First-principles data

| crystal | symmetry | system | method | remark | ΔE<sub>sub</sub> [eV] |
|---|---|---|---|---|---|
| ZrTaTe<sub>4</sub> | #164 | Sb<sub>Ta</sub> defect, 1-in-4 replacement | rev-vdW-DF2 | - | 1.08 |
| GeSi<sub>15</sub> | #8 | Al<sub>Si</sub> defect (site 3 of 15), 1-in-45 replacement | PET-MAD-S 1.6 (machine-learned potential) | - | 0.39 |
| MgCd<sub>2</sub>ZnS<sub>2</sub>O<sub>2</sub> | #38 | Cl<sub>S</sub> defect (next to 2 Zn), 1-in-8 replacement | DFT (LDA) | doubtful: it includes the strain energy of another functional's geometry | 0.28 |
| InGaAl₃As₅ | R3m | point defect Ge_Al (site 3 of 3), 1 in 12 | r2SCAN+SOC | doubtful: it includes the strain energy of another functional's geometry | 2.00 |
| calcium carbide-II | #15 | N<sub>C</sub> defect, 1-in-16 replacement | r2SCAN+rVV10 | doubtful: it includes the strain energy of another functional's geometry | -1.44 |
| HfZr<sub>3</sub>O<sub>8</sub> | #121 | Y<sub>Zr</sub> defect (site 1 of 2), 1-in-12 replacement | MACE-MPA-0 (machine-learned potential) | - | 1.03 |
| Cd<sub>3</sub>HgTe<sub>4</sub> | #215 | Cl<sub>Te</sub> defect, 1-in-16 replacement | DFT-PBEsol | - | 0.11 |
| SnGeTe<sub>2</sub> | #160 | C<sub>Ge</sub> defect (site 1 of 2), 1-in-8 replacement | DFT-PBEsol | - | 4.42 |
| WMoSSe<sub>3</sub> | #156 | N<sub>Se</sub> defect (site 1 of 3), 1-in-12 replacement | PET-OMat-S (machine-learned potential) | doubtful: it includes the strain energy of another functional's geometry | 1.44 |
| Ge3Si5 | P1 | P substituting for Si (site 5 of 5), 1 in 20 | vdW-DF | doubtful: it includes the strain energy of another functional's geometry | 0.52 |
| Cd4SeTe3 | Pm | Ga substituting for Cd (site 2 of 4), 1 in 16 | PBEsol+D3(BJ) | doubtful: it includes the strain energy of another functional's geometry | 0.51 |
| HfPtS<sub>2</sub>Se<sub>2</sub> | #6 | P<sub>Se</sub> defect (next to 2 Hf and 1 Pt), 1-in-8 replacement | vdW-DF-C09 | doubtful: it includes the strain energy of another functional's geometry | 1.64 |
| CdI2-type iron(II) iodide | - | Cu<sub>Fe</sub> defect, 1-in-8 replacement | vdW-DF2 | doubtful: it includes the strain energy of another functional's geometry | 0.00 |
| Hf2Sn2S7Te | Cm | Sc substituting for Hf, 1 in 4 | WC | doubtful: it includes the strain energy of another functional's geometry | 0.12 |
| SnSi<sub>3</sub>C<sub>4</sub> | #215 | Bi<sub>Sn</sub> defect, 1-in-8 replacement | revPBE+D3(BJ) | doubtful: it includes the strain energy of another functional's geometry | 2.91 |
| InAg3O2 | R-3m | Ni substituting for In, 1 in 4 | DFT-PBE | - | 0.62 |
| PbSn<sub>4</sub>SeTe<sub>4</sub> | #42 | Bi<sub>Te</sub> defect (site 2 of 4), 1-in-12 replacement | DFT (LDA) | doubtful: it includes the strain energy of another functional's geometry | 1.17 |
| Si<sub>4</sub>Ge<sub>3</sub>Sn | #160 | Mg<sub>Sn</sub> defect, 1-in-4 replacement | optB88-vdW | doubtful: it includes the strain energy of another functional's geometry | 0.46 |
| Hf2CN | R-3m | B substituting for C, 1 in 7 | SevenNet-0 (machine-learned potential) | - | 0.98 |
| Ge3Si3N8 | R-3m | C substituting for N (next to 3 Ge and 1 Si), 1 in 16 | revPBE+D3(BJ) | doubtful: it includes the strain energy of another functional's geometry | 3.45 |
| Hf<sub>3</sub>TiN<sub>4</sub> | #221 | Nb<sub>Ti</sub> defect, 1-in-4 replacement | DFT-PBEsol | - | 1.29 |
| Hf<sub>2</sub>Zr<sub>2</sub>CN<sub>3</sub> | #166 | Ta<sub>Zr</sub> defect, 1-in-8 replacement | PET-OMat-S (machine-learned potential) | - | 1.76 |
| GeSi<sub>7</sub> | #160 | B<sub>Si</sub> defect (site 6 of 7), 1-in-28 replacement | DFT (LDA) | doubtful: it includes the strain energy of another functional's geometry | 0.84 |
| PdAs2 | Pa-3 | P substituting for As, 1 in 16 | DFT-r2SCAN | - | 0.01 |